First-principles data

C9H12Cu2N8O3 [P-1, no. 2] by r²SCAN+rVV10 => nearest-neighbour N–H distance 1.02 Å, nearest-neighbour C–H distance 1.09 Å, nearest-neighbour C–N distance 1.17 Å, nearest-neighbour C–O distance 1.26 Å, nearest-neighbour Cu–O distance 1.89 Å
Rb4Pa3NpO12 [Im-3m] by r²SCAN => conduction-band density-of-states effective mass 22 m_0, conduction band effective density of states Nc at 300 K 2.7e+21 cm⁻³, energy distance to the next-lowest conduction band with the same spin orientation 0.18 eV, hole DOS effective mass 20 m_0, valence band effective density of states Nv at 300 K 2.3e+21 cm⁻³, ΔE to next VB (same spin) 0.43 eV